Computed values

Calculations on gallium sulfide (GaS) (space group C2/m) with r2SCAN with spin–orbit coupling yield a valence-band spin splitting Δv of 0.00 meV, a linear-in-k valence-band spin-splitting parameter of 0.00 eV Å, a spin-orbit-induced spin splitting in the conduction band of 0.00 meV and a conduction-band spin-splitting coefficient α of 0.00 eV Å. Calculations on titanium tin oxide (Ti4SnO10) (space group P-1) with r2SCAN with spin–orbit coupling yield a valence-band spin splitting Δv of 0.00 meV, a linear-in-k valence-band spin-splitting parameter of 0.00 eV Å, a spin-orbit-induced spin splitting in the conduction band of 0.00 meV and a conduction-band spin-splitting coefficient α of 0.00 eV Å. With r2SCAN with spin–orbit coupling, we obtain for rubidium potassium magnesium chloride (RbKMgCl4) (space group I4mm) a valence-band spin splitting Δv of 0.00 meV and a spin-orbit-induced spin splitting in the conduction band of 0.00 meV. Calculations on rubidium silver calcium chloride (RbAgCaCl4) (space group P21/m) with r2SCAN with spin–orbit coupling yield a valence-band spin splitting Δv of 0.00 meV, a linear-in-k valence-band spin-splitting parameter of 0.00 eV Å, a spin-orbit-induced spin splitting in the conduction band of 0.00 meV and a conduction-band spin-splitting coefficient α of 0.00 eV Å.